Simulation summary

## tetragonal GeO2, Au-for-Ge substitution (Au_Ge), charge 0, spin 1/2, about C2h symmetry, nucleus: O with 2 Ge at 1.87 to 1.92 Å and 1 Au at 1.96 Å, 1.96 Å from the atom with the most spin, mean of 2 alike
r2SCAN on HSE06 geometries results
remark: in a test radical the isotropic part was over 25% off the all-electron value
isotropic hyperfine interaction with the oxygen-17 nucleus: -9.25 MHz
anisotropic ¹⁷O hyperfine coupling constant b (A∥ = a + 2b): -2.28 MHz

## monoclinic ZrO2, Ir-for-Zr substitution (Ir_Zr), charge +2, spin 3/2, about C1 symmetry, nucleus: O with 1 Ir at 1.87 Å and 2 Zr at 2.34 to 2.40 Å, 1.87 Å from the atom with the most spin
DD-PBE0 on HSE06 geometries results
isotropic hyperfine interaction with the oxygen-17 nucleus: -9.70 MHz
anisotropic ¹⁷O hyperfine coupling constant b (A∥ = a + 2b): 11.0 MHz
nuclear quadrupole coupling constant of ¹⁷O: -4.78 MHz
site spin magnetisation (Voronoi-cell integration): 0.398 electrons

## θ-Al2O3 (space group C2/m), Mg on Al's site next to a vacancy of O, charge 0, spin 1/2, on the O site with 3 Al at a mean 1.83 Å and the Al site with 6 O at a mean 1.93 Å, about C1 symmetry, nucleus: O with 3 Al at 1.80 to 1.95 Å and 1 Mg at 2.10 Å, 4.24 Å from the atom with the most spin
r2SCAN on HSE06 geometries results
remark: this charge is never the stable one; in a test radical the isotropic part was over 25% off the all-electron value
isotropic hyperfine interaction with the oxygen-17 nucleus: -16.5 MHz
anisotropic ¹⁷O hyperfine coupling constant b (A∥ = a + 2b): -2.75 MHz

## alpha-quartz SiO2 (space group P3221, trigonal), Os-for-Si substitution (Os_Si), charge +2, spin 1, about C2 symmetry, nucleus: O with 2 Si at 1.58 to 1.63 Å, 4.1 Å from the atom with the most spin, mean of 2 alike
PBEsol on HSE06 geometries results
remark: the ground state is unsure
isotropic hyperfine interaction with the oxygen-17 nucleus: -1.04 MHz
anisotropic ¹⁷O hyperfine coupling constant b (A∥ = a + 2b): -0.59 MHz
nuclear quadrupole coupling constant of ¹⁷O: -4.92 MHz
site spin magnetisation (Voronoi-cell integration): 0.006 electrons

## m-HfO2, Rh in an interstitial position (Rh_i), charge 0, spin 1/2, about C1 symmetry, nucleus: O with 3 Hf at 2.09 to 2.15 Å and 1 Rh at 2.17 Å, 2.17 Å from the atom with the most spin
DFT-HSE06 results
remark: this charge is never the stable one
isotropic hyperfine interaction with the oxygen-17 nucleus: -32.1 MHz
anisotropic ¹⁷O hyperfine coupling constant b (A∥ = a + 2b): -8.96 MHz
nuclear quadrupole coupling constant of ¹⁷O: -2.36 MHz
electric field gradient asymmetry parameter: 0.72
site spin magnetisation (Voronoi-cell integration): 0.053 electrons
spin-up minus spin-down s occupation in the atom's PAW sphere: 0.004 electrons

## HfSiO4 (space group I41/amd), Sc on Hf's site, charge +1, spin 1, about C1 symmetry, nucleus: O with 1 Si at 1.65 Å and 2 Hf at 2.18 to 2.28 Å, 4.39 Å from the atom with the most spin
r2SCAN on HSE06 geometries results
remark: a lower, rearranged state exists; in a test radical the isotropic part was over 25% off the all-electron value
isotropic hyperfine interaction with the oxygen-17 nucleus: -21.9 MHz
anisotropic ¹⁷O hyperfine coupling constant b (A∥ = a + 2b): -19.6 MHz

## HfZrO4 (space group Pc, monoclinic), Sc-vacancy pair (Sc_Hf–V_O), polar orthorhombic phase, Hf and Zr in alternate (001) planes, charge 0, spin 1/2, on the O site with 2 Hf and 1 Zr at a mean 2.11 Å, about C1 symmetry, nucleus: O with 2 Hf at 2.02 to 2.20 Å and 1 Zr at 2.15 Å, 4.06 Å from the atom with the most spin
r2SCAN on HSE06 geometries results
remark: in a test radical the isotropic part was over 25% off the all-electron value
isotropic hyperfine interaction with the oxygen-17 nucleus: -8.99 MHz
anisotropic ¹⁷O hyperfine coupling constant b (A∥ = a + 2b): -2.32 MHz

## cubic Y2O3 (space group Ia-3, cubic), Bi-for-Y substitution (Bi_Y), charge -1, spin 1/2, on the Y site with 6 O at a mean 2.28 Å, about C3 symmetry, nucleus: O with 3 Y at 2.20 to 2.30 Å and 1 Bi at 2.37 Å, 2.37 Å from the atom with the most spin, mean of 3 alike
DFT-HSE06 results
remark: this charge is never the stable one
isotropic hyperfine interaction with the oxygen-17 nucleus: -22.2 MHz
anisotropic ¹⁷O hyperfine coupling constant b (A∥ = a + 2b): -6.82 MHz
nuclear quadrupole coupling constant of ¹⁷O: -2.15 MHz
electric field gradient asymmetry parameter: 0.33
site spin magnetisation (Voronoi-cell integration): 0.059 electrons
spin-up minus spin-down s occupation in the atom's PAW sphere: 0.003 electrons

## rutile (TiO2), Pd-for-Ti substitution (Pd_Ti), charge +1, spin 1/2, about C1 symmetry, nucleus: O with 1 Pd at 1.94 Å and 2 Ti at 2.16 to 2.19 Å, with the most spin
r2SCAN on HSE06 geometries results
remark: a lower, rearranged state exists; in a test radical the isotropic part was over 25% off the all-electron value
isotropic hyperfine interaction with the oxygen-17 nucleus: -75.4 MHz
anisotropic ¹⁷O hyperfine coupling constant b (A∥ = a + 2b): -94.6 MHz

## hexagonal La2O3 (space group P-3m1, trigonal), Ge-Ge pair (Ge_La–Ge_La), charge -1, spin 1/2, about C1 symmetry, nucleus: O with 4 La at 2.30 to 2.56 Å, part of the defect, 3.38 Å from the atom with the most spin
PBEsol on HSE06 geometries results
remark: this charge is never the stable one
isotropic hyperfine interaction with the oxygen-17 nucleus: -0.25 MHz
anisotropic ¹⁷O hyperfine coupling constant b (A∥ = a + 2b): -0.24 MHz
nuclear quadrupole coupling constant of ¹⁷O: -1.11 MHz
site spin magnetisation (Voronoi-cell integration): 0.001 electrons

## bixbyite In2O3 (space group Ia-3), interstitial N, charge +2, spin 1/2, about C1 symmetry, nucleus: O with 1 N at 1.34 Å and 2 In at 2.21 to 2.27 Å, 1.34 Å from the atom with the most spin
DFT-HSE06 results
isotropic hyperfine interaction with the oxygen-17 nucleus: -15.0 MHz
anisotropic ¹⁷O hyperfine coupling constant b (A∥ = a + 2b): -26.7 MHz
nuclear quadrupole coupling constant of ¹⁷O: -10.9 MHz
electric field gradient asymmetry parameter: 0.47
site spin magnetisation (Voronoi-cell integration): 0.140 electrons
spin-up minus spin-down s occupation in the atom's PAW sphere: 0.002 electrons

## wurtzite ZnO, S-vacancy pair (S_O–V_Zn), charge -1, spin 1/2, about Cs symmetry, nucleus: O with 4 Zn at 1.96 to 1.98 Å, 3.48 Å from the atom with the most spin, mean of 2 alike
r2SCAN on HSE06 geometries results
remark: this charge is never the stable one; in a test radical the isotropic part was over 25% off the all-electron value
isotropic hyperfine interaction with the oxygen-17 nucleus: -2.52 MHz
anisotropic ¹⁷O hyperfine coupling constant b (A∥ = a + 2b): -2.77 MHz

## MgO (space group Fm-3m, cubic), Nb-for-Mg substitution (Nb_Mg), charge +1, spin 1, about D4h symmetry, nucleus: O with 5 Mg at 2.06 to 2.13 Å and 1 Nb at 2.18 Å, 2.18 Å from the atom with the most spin, mean of 2 alike
DD-PBE0 on HSE06 geometries results
isotropic hyperfine interaction with the oxygen-17 nucleus: -1.01 MHz
anisotropic ¹⁷O hyperfine coupling constant b (A∥ = a + 2b): 3.19 MHz
nuclear quadrupole coupling constant of ¹⁷O: -1.04 MHz
site spin magnetisation (Voronoi-cell integration): 0.095 electrons

## rutile SnO2, Hg-for-Sn substitution (Hg_Sn), charge -1, spin 1/2, about C2h symmetry, nucleus: O with 3 Sn at 2.05 to 2.08 Å, 4.69 Å from the atom with the most spin, mean of 2 alike
DD-PBE0 on HSE06 geometries results
isotropic hyperfine interaction with the oxygen-17 nucleus: -8.64 MHz
anisotropic ¹⁷O hyperfine coupling constant b (A∥ = a + 2b): -3.15 MHz
nuclear quadrupole coupling constant of ¹⁷O: 6.59 MHz
site spin magnetisation (Voronoi-cell integration): 0.018 electrons